DFT (PBE) predicts that orthorhombic TaNb3C4 (Cmmm) (+2% biaxial strain in the (001) plane, other dimensions held) has a ⟨d_NN⟩ of 2.260 Å, a shortest bond length from C to its first coordination sphere of 2.251 Å and a longest C bond length in the first coordination shell of 2.299 Å.
DFT (PBEsol) predicts that hexagonal zinc telluride (ZnTe) (P6_3mc) (+2% biaxial strain in the (0001) plane, other dimensions held) has a ⟨d_NN⟩ of 2.651 Å, a shortest bond length from Zn to its first coordination sphere of 2.647 Å and a longest Zn bond length in the first coordination shell of 2.670 Å.
DFT (PBEsol) gives Hf3Zr2B4N (R3m) (on the lattice of Hf3Zr2C4N) a ⟨d_NN⟩ of 2.288 Å and a B-site bond length averaged over the 6 nearest neighbours of 2.322 Å.
DFT (PBE) predicts that orthorhombic BiVN2F2 (Cmmm) (+6.75% shear strain between [001] and [100]) has a ⟨d_NN⟩ of 1.993 Å, a shortest bond length from F to its first coordination sphere of 2.113 Å and a longest F bond length in the first coordination shell of 2.113 Å.
rev-vdW-DF2 gives trigonal PbSiC2 (P-3m1) (on the lattice of GeSiC2) a ⟨d_NN⟩ of 1.950 Å and a Pb-site bond length averaged over the 3 nearest neighbours of 2.209 Å.
DFT (PBE) predicts that a sheet of zirconium disulfide (ZrS2) (+1% biaxial strain in its plane) has a ⟨d_NN⟩ of 2.579 Å, a vertical distance between the top and bottom atoms of 2.862 Å, a shortest bond length from Zr to its first coordination sphere of 2.579 Å and a longest Zr bond length in the first coordination shell of 2.579 Å.
PBE+D3(BJ) gives monoclinic CdZnCl4 (C2/m) (+1.5% shear strain between [010] and [001]) a ⟨d_NN⟩ of 2.502 Å, a shortest bond length from Cd to its first coordination sphere of 2.614 Å and a longest Cd bond length in the first coordination shell of 2.639 Å.
DFT (r2SCAN) gives trigonal Sc2GaN3 (P-3m1) (+2.4% biaxial strain in the (0001) plane, other dimensions held) a ⟨d_NN⟩ of 2.228 Å, a shortest bond length from Sc to its first coordination sphere of 2.249 Å and a longest Sc bond length in the first coordination shell of 2.270 Å.